Calculations on CdPbSSe (R3m) (at 4 GPa) with DFT-PBEsol yield a change in volume of -5.154 %.
Calculations on CSeSi₂Te₅ (P3m1) (at 4 GPa) with rev-vdW-DF2 (remark: doubtful: the cell's symmetry or starting geometry may have kept it from a lower structure) yield a change in volume of -9.652 %.
With rev-vdW-DF2, we obtain for O₄Sn₃Zn (P4mm) (at 2 GPa) a change in volume of -6.864 %.
With DFT-PBEsol, we obtain for CNTi₂ (P4/mmm) (at 4 GPa) a change in volume of -1.361 %.
With PBE+D3(BJ), we obtain for ReS₂Se₂W (P6̄m2) (at 2 GPa) a change in volume of -3.523 %.
With rev-vdW-DF2, we obtain for Br₂MoP₂W (P6̄m2) (at 1 GPa) a change in volume of -1.506 %.
With DFT-r2SCAN, we obtain for manganese metagermanate (R3c) (at 10 GPa) (remark: not the ground state) a change in volume of -4.399 %.
With DFT-PBE, we obtain for Pb₂Se₃Sn (P3̄m1) (at 1 GPa) a change in volume of -2.010 %.
Calculations on Mg2CdZnO4 (P3m1) (at 1.5 GPa) with DFT (LDA) yield a change in volume of -1.120 %.
Calculations on O₆RuSr₂Zr (P4/mmm) (at 4 GPa) with DFT-PBE yield a change in volume of -2.460 %.
Calculations on Al₃B₅N₈ (P3m1) (at 0.5 GPa) with PBE+D3(BJ) yield a change in volume of -1.378 %.
With DFT-PBEsol, we obtain for Nb₂P₃Ta (I4/mmm) (at 4 GPa) a change in volume of -2.117 %.
With DFT-r2SCAN, we obtain for InGa2P2As (P3m1) (at 6 GPa) a change in volume of -6.720 %.
With DFT-r2SCAN, we obtain for Ti4CoAlN2 (P-6m2) (at 3 GPa) a change in volume of -1.557 %.
Calculations on 4H-germanium (at 6 GPa) with DFT-PBE yield a change in volume of -8.018 %.
With PBE+D3(BJ), we obtain for MoNbSe₄ (P6̄m2) (at 2 GPa) a change in volume of -3.577 %.